Computed values

compound & method & remark & ΔE_r (each adsorbed species calculated separately) [eV] \\
\hline
surface reaction cyclo[CCCH₂CCCHCHCH]* → CH₂CCCHCHCHCC* over the Al/Ir-terminated (110) plane of IrAl & rev-vdW-DF2 & not checked against measurements & 0.15 \\